Computed values

Task: estimate the DD-r²SCAN result for a defect pair of a C antisite on the Si site and H in an interstitial position in 4H-carborundum (energetically preferred configuration in each charge state) (remark: not checked against measurements).
Answer: relaxation volume of the defect with charge 0 -2.7 Å³, rate of change of formation energy with (001) in-plane biaxial tensile strain at charge 0 2 meV/%, rate of change of the formation energy with uniaxial-stress tensile strain along [100], q = 0, lowest value over orientations -59 meV/% and dE_f/dε for uniaxial stress ∥ [100] (ε > 0 in tension, q = 0, max. over orientations) 119 meV/%

Task: estimate the DD-r²SCAN result for Pt in an interstitial position in elemental silicon (Si) (energetically preferred configuration in each charge state).
Answer: relaxation volume of the defect with charge 0 13.9 Å³, rate of change of formation energy with (001) in-plane biaxial tensile strain at charge 0 -108 meV/%, rate of change of the formation energy with uniaxial-stress tensile strain along [110], q = 0, lowest value over orientations -53 meV/% and dE_f/dε for uniaxial stress ∥ [110] (ε > 0 in tension, q = 0, max. over orientations) -48 meV/%

Task: estimate the GGA-PBEsol result for Mn in an interstitial position in monoclinic hafnium dioxide (in the lowest-energy configuration along its migration path) (remark: a rival form or path lies close; not checked against measurements).
Answer: ΔV_rel (q = +3, EF = EV) 7.1 Å³ and relaxation volume of the defect with charge +3, electron chemical potential at the CBM 11.5 Å³